Calculated properties

1. 2H-Ge, (112̄0) facet, 12.0 Å slab, dangling bonds saturated with H: SevenNet-l3i5+D3(BJ) (machine-learned potential) surface energy referenced to the bulk and molecular H₂ 0.593 J/m^2
2. SiGe [C2/c], (001) surface, 11.1 Å film, hydrogen-capped: DFT-PBEsol surface energy referenced to the bulk and molecular H₂ 0.426 J/m^2
3. diamond cubic Si, (111) facet, 15.7 Å slab, dangling bonds saturated with H: DFT-PBEsol surface energy referenced to the bulk and molecular H₂ 0.148 J/m^2
4. 3C-CSi, (110) facet, 4.6 Å slab, dangling bonds saturated with H: DFT-PBE surface energy referenced to the bulk and molecular H₂ -0.112 J/m^2